DFT results

| Crystal | System | Functional | Remark | Initial-state chemical shift of the O 1s binding energy from its mean in the defect-free film [eV] | Initial-state O 1s core-level binding energy shift relative to the same atom in the defect-free structure [eV] |
|---|---|---|---|---|---|
| melt-quenched amorphous InGaZnO4 (quench rate 270 K/ps) | O atom (bonded to 1 In, 2 Ga and 1 Zn; 2.96 Å from the defect) at an O vacancy (charge +2; the missing O was bonded to 1 In, 1 Ga and 1 Zn; nearest metals In at 2.6 Å, Zn at 2.7 Å, Zn at 2.8 Å, Ga at 2.9 Å and In at 3.1 Å) | r2SCAN | not checked against measurements; a learned potential made the glass; includes a lasting rearrangement of the glass; without the cell's charged background, about 0.2 eV higher per unit of positive charge; with the core hole its sign may differ | 0.37 | 0.08 |